DFT-HSE06 run on monoclinic HfO2 in P21/c, Lu on Hf's site next to Sn on Hf's site, charge 0, spin 1/2, about C1 symmetry, nucleus: Sn with 6 O at 2.00 to 2.13 Å, part of the defect, 2.68 Å from the atom with the most spin finished: net spin within the atom's Voronoi cell = -0.007 electrons, spin-up minus spin-down s occupation in the atom's PAW sphere = -0.003 electrons, N_p↑ − N_p↓ in the atom's PAW sphere = -0.006 electrons, d contribution to the site's PAW-sphere spin magnetisation = -0.002 electrons